Computed values

According to r2SCAN meta-GGA, GaInCuTe4 [P222] has a lattice parameter a of 5.904 Å, a lattice constant b of 5.959 Å, a cell parameter along the c axis of 6.256 Å, a density of 5.722 g/cm^3 and an avg. NN distance rNN of 2.624 Å. At the HSE06 hybrid DFT level, tungstia [P-421m] (under biaxial strain of +1% in the (110) plane) shows a lattice parameter a of 7.565 Å, a cell parameter along the c axis of 3.929 Å, a density of 6.850 g/cm^3, an avg. NN distance rNN of 1.783 Å, a shortest O–X distance (X in the first shell) of 1.754 Å and a longest O–neighbour distance in the first coordination sphere of 2.011 Å. When unstrained WO3 (P21/c) is measured, the density is 7.3 g/cm³.